First-principles data

[r2SCAN ΔSCF on r2SCAN+rVV10 geometries] Ir(111) with a quarter monolayer of O adsorbed at fcc hollows in a (2×2) pattern, surface Ir atom (bonded to 9 Ir, and to Cl of the adsorbate; 1.2 Å below the adsorbate-free surface's top heavy atom) beside intact adsorbed SiCl2, surface coverage 0.98 nm⁻² (remark: its lab check passed, but had no case like this; a bond of the surface opens): Ir 4f7/2 binding energy (referenced to the Fermi level, calibrated to one measured line) = 60.42 eV, Ir 4f7/2 binding energy shift relative to the substrate peak = -0.39 eV, initial-state part of BE(Ir 4f7/2) − BE(substrate Ir 4f7/2) = -0.42 eV, ΔBE_final(Ir 4f7/2) vs. substrate peak = 0.03 eV